{"compound": "orthorhombic germanium monosulfide", "system": "sheet, 3 layers", "method": "DFT-LDA", "remark": "doubtful", "hole mass (harmonic mean over directions) [m_e]": 2.115}
{"compound": "ordered InSe0.5S0.5", "space_group": "P3m1, #156", "system": "sheet, 1 layer", "method": "PBE+D3(BJ)", "hole mass (harmonic mean over directions) [m_e]": 3.849}